r2SCAN+rVV10 gives AlNa2H5 (P4/mmm) an electron effective mass m* of 0.44 m₀.
PBEsol+D3(BJ) predicts that Al2AgCuS2Te2 (C2) (P1 order with 50% unlike pairs) has an electron effective mass m* of 0.17 m₀.
r2SCAN+D3(BJ) predicts that Mg2Ga2S2Se3 (P-3m1) has an electron effective mass m* of 0.17 m₀.
HSE06 gives rhombohedral BN an electron effective mass m* of 0.48 m₀.